DFT results

a single indium atom on the (100) face of iron was studied in RPBE, where its d$_{min}$(adatom–Fe) at the lowest-energy adsorption site equals 2.76 Å, its height above the topmost atom of the clean surface at the most stable adsorption site equals 1.74 Å, its QTAIM (Bader) charge at the minimum-energy site equals -0.03 e and its unsigned Hirshfeld spin moment of the adatom in its ground-state adsorption site equals 0.25 μ_B.